Computed values

1. BaSrTi2O6 [Amm2]: GGA-PBEsol calculated maximum gap around the Fermi energy 1.958 eV, calculated E_LUMO − E_HOMO 1.958 eV; vs measured: Ba0.5Sr0.5TiO3 (alloy, Pm-3m): optical gap = 3.2 eV (film, spin-coated at 8000 rpm on Si, annealed at 850 C, Tauc plot from reflectance)
2. In6Te3SeS2, 2D sheet: MACE-MPA-0 (machine-learned potential) E_mix (reference: In2TeSe and In2TeS sheets of the same type) 1.842 meV per atom
3. LiNbO3-type MgSiO3, (11-20) slab, slab thickness = 7.3 Å: r2SCAN+rVV10 electron affinity χ 2.65 eV
4. 1T-PtSe2 [P-3m1]: PBE+D3(BJ) mean density of states in a window of roughly ±0.4 eV centred on E_F 0.263 states/eV per atom
5. Ta3Ge2Si4 [C222, no. 21], (001) slab, slab thickness = 20.0 Å: PET-OMat-S (machine-learned potential) surface energy per unit area 2.07 J/m^2
6. Al2NP [P3m1, no. 156], (11-20) slab, slab thickness = 7.0 Å: PBE+D3(BJ) ionization potential 5.32 eV
7. TiGeSi, (001)-cut slab, approximately 9 Å thick, indexed in the ordered unit cell, with C on the outermost Ge sites: vdW-DF-cx work function 4.03 eV
8. Zn4CdSe5 [I-4m2, no. 119]: GGA-PBEsol (remark: doubtful: it includes the strain energy of another functional's geometry) formation enthalpy -0.56 eV/atom
9. ZnMg2 [C2/c, no. 15], (001) slab, slab thickness = 5.0 Å: DFT-LDA work function 3.94 eV
10. Al2GaAsSb2 [Imm2, no. 44], (100) slab, slab thickness = 6.4 Å: MACE-MPA-0 (machine-learned potential) surface energy per unit area 0.48 J/m^2
11. Cs8N2BrCl [F-43m, no. 216]: PBE0 calculated energy band gap 0.51 eV
12. Al4InP3As2 [Cm, no. 8], Ge at the P position (next to 4 Al), site fraction 1/9: GGA-PBE (remark: doubtful: the moment doesn't fit the electron count, so bands are partly filled on this k-mesh) cell spin magnetic moment 0.756 Bohr magnetons, largest single-site spin moment (m_max) 0.107 Bohr magnetons
13. Al4PAs2Sb [P3m1, no. 156], (11-20) slab, slab thickness = 6.1 Å: PBE0@PBE calculated energy band gap 2.02 eV
14. MgO [I4/mmm], N substituting for O, under +0.8% of biaxial strain in the (001) plane, 1 in 27: GGA-PBE substitutional energy 5.98 eV
15. In3Te4 [R-3m], P substituting for Te (3-fold site), 1 in 16: rVV10 substitutional energy 0.96 eV
16. Cd2Zn3MgO6 [Cm, no. 8]: r²SCAN harmonic mean of the directional hole effective masses 0.655 m₀
17. CdGeP2 [R3m, no. 160], (11-20) slab, slab thickness = 6.0 Å: PET-OMat-S (machine-learned potential) surface energy per unit area 0.41 J/m^2
18. HfTiSi4 [Amm2]: GGA-PBEsol lattice constant a 3.598 Å, b 3.585 Å, cell length c 13.88 Å
19. WSSe [P-6m2], neutral S interstitial, 36-atom cell: PBE+D3(BJ) greatest distance moved by any host atom 1.496 Å
20. Ti [P6/mmm, no. 191], (11-20) slab, slab thickness = 4.5 Å: PET-OMat-S (machine-learned potential) surface energy per unit area 1.65 J/m^2; vs measured: Ti (P63/mmc): mean surface energy = 1.7 J/m²
21. Zr4CAs4 [I4/mmm], (100) surface, 9.3 Å film: GGA-PBEsol surface energy per unit area 0.67 J/m^2
22. BiSbAs2O10 [P-1, no. 2]: SCAN (remark: doubtful: the k-points may have missed a band edge, or a crossing of bands) calculated maximum gap around the Fermi energy 1.352 eV
23. InAlN2 [Pmn21], neutral In vacancy, 32-atom cell, from the pure elements: PET-OMat-S (machine-learned potential) energy of formation 5.58 eV
24. NbO [Pm-3m, no. 221], neutral missing Nb atom, 24-atom host supercell: r²SCAN mean density of states in a window of roughly ±0.4 eV centred on E_F 0.333 states/eV per atom
25. Au3Li [Pm-3m, no. 221], (111) slab, slab thickness = 6.9 Å: revPBE (remark: doubtful) mean density of states in a window of roughly ±0.2 eV centred on E_F 0.393 states/eV per atom
26. Sc4Ir7Si6 [Im-3m]: r2SCAN+D3(BJ)-ATM+SOC mean density of states in a window of roughly ±0.4 eV centred on E_F 0.424 states/eV per atom
27. ZnRu2Ge [P4/mmm, no. 123]: GGA-PBEsol mean atomic volume 13.3 A^3/atom
28. Ag3Cd [P63/mmc], (0001) surface, 9.5 Å film: GGA-PBE mean density of states in a window of roughly ±0.2 eV centred on E_F 0.448 states/eV per atom
29. Al2Y2GeSi [C2/m, no. 12], As at the Ge position, with 25% arsenic: DFT-LDA mean density of states in a window of roughly ±0.4 eV centred on E_F 0.304 states/eV per atom
30. MoPtSe3Te [P3m1, no. 156], Bi at the Te position, site fraction 1/4: DFT-LDA mean density of states in a window of roughly ±0.4 eV centred on E_F 0.526 states/eV per atom
31. SnGeSe4, 2D sheet: PBE+D3(BJ) ionization potential 5.86 eV
32. GeSi3C3Sn [Cm], (010) surface, 3.4 Å film: GGA-PBE work function 4.72 eV